Calculated properties

* ScAlCO [P63mc]: MACE-MPA-0 (machine-learned potential) lowest zone-centre optic mode frequency (negative when imaginary) 113.8 cm-1
* Sb2Te3 [R-3m], at 6 gigapascals: PBE+D3 lowest zone-centre optic mode frequency (negative when imaginary) 67.77 cm-1
* InAl3Sb4 [Amm2]: PET-MAD-S 1.6 (machine-learned potential) lowest zone-centre optic mode frequency (negative when imaginary) 33.81 cm-1
* smithsonite (ZnCO3) [R-3c], at 5 gigapascals: MACE-MPA-0 (machine-learned potential) lowest zone-centre optic mode frequency (negative when imaginary) 147.2 cm-1
* Ga2BAs3 [P3m1], +2% biaxial strain in the (0001) plane: MACE-MPA-0 (machine-learned potential) lowest zone-centre optic mode frequency (negative when imaginary) 58.79 cm-1
* tungstenite (WS2) [P63/mmc]: rev-vdW-DF2 lowest zone-centre optic mode frequency (negative when imaginary) 26.41 cm-1
* TaNiGe2Si2 [F222]: PET-OMat-S (machine-learned potential) lowest zone-centre optic mode frequency (negative when imaginary) -78.24 cm-1
* Pb2ZrSnO6 [Pmm2]: MACE-MPA-0 (machine-learned potential) lowest zone-centre optic mode frequency (negative when imaginary) -65.31 cm-1
* RhPb [P63/mmc]: PET-OMat-S (machine-learned potential) lowest zone-centre optic mode frequency (negative when imaginary) 98.62 cm-1
* SrAgSF [P4/nmm], -2.4% uniaxial strain along [001]: DFT (PBEsol) lowest zone-centre optic mode frequency (negative when imaginary) 44.13 cm-1
* MgZnO2 [P3m1], -3% [11-20] uniaxial strain: DFT (PBEsol) lowest zone-centre optic mode frequency (negative when imaginary) 122.3 cm-1, one-third of the trace of the high-frequency dielectric tensor 3.793, static refractive index n(0) averaged over directions 1.948
* PdAuSn8 [C222]: PET-OMat-S (machine-learned potential) lowest zone-centre optic mode frequency (negative when imaginary) 33.64 cm-1
* NbP [I41md], at 7.5 gigapascals: LAK lowest zone-centre optic mode frequency (negative when imaginary) 188.2 cm-1
* wurtzite GaN [P63mc], -1.5% (11-20) biaxial strain: Tersoff (force field) lowest zone-centre optic mode frequency (negative when imaginary) 149.7 cm-1
* LuScSi2O7 [C2]: DFT (PBEsol) lowest zone-centre optic mode frequency (negative when imaginary) 117.3 cm-1
* FeMo7 [Im-3m]: EAM (force field) lowest zone-centre optic mode frequency (negative when imaginary) 134.5 cm-1